First-principles data

zinc metasilicate [Imm2], N replacing O (site 4 of 4), 8.33% N | PBEsol | total spin moment m_s of the cell 1 μB | max. atomic spin moment m_s 0.453 μB
SbNbO4 [Pna2_1], Sn replacing Sb, 25% Sn | PBEsol | total spin moment m_s of the cell 1 μB | max. atomic spin moment m_s 0.105 μB
VNbO4 [I4_1md], neutral antisite Nb on the vanadium sublattice, 36-atom cell | HSE06 | total spin moment m_s of the cell 12 μB | max. atomic spin moment m_s 1.755 μB
Al2B3N5 [R3m], Ge replacing Al (site 2 of 2), 1 in 8 | r²SCAN (remark: doubtful: the moment doesn't fit the electron count, so bands are partly filled on this k-mesh) | total spin moment m_s of the cell 0.625 μB | max. atomic spin moment m_s 0.054 μB
Zn2SiGeAs4 [I-4], Fe replacing Ge, 1 in 4 | PBEsol | total spin moment m_s of the cell 3.925 μB | max. atomic spin moment m_s 3.033 μB
ScGaAlInO6 [R3], Pb replacing Sc, 1 in 4 | r²SCAN | total spin moment m_s of the cell 1 μB | max. atomic spin moment m_s 0.164 μB
Cu2InGaO4 [P-3m1], neutral In-site vacancy, 32-atom cell | PBEsol | total spin moment m_s of the cell 2.999 μB | max. atomic spin moment m_s 0.223 μB
calcium nitride chloride [P-3m1], C replacing N, 1 in 9 | PBE | total spin moment m_s of the cell 1 μB | max. atomic spin moment m_s 0.556 μB